Calculated properties

formula  system  theory  remark  energy of the segregated solute minus that of the solute on a substitutional site in bulk Rh [eV]
Co impurity at the Σ7 (321)[-111] symmetric tilt grain boundary of face-centered cubic Rh  substituting on the most open Rh site, one solute atom per 0.81 nm²  r²SCAN  this method missed its lab check  -0.05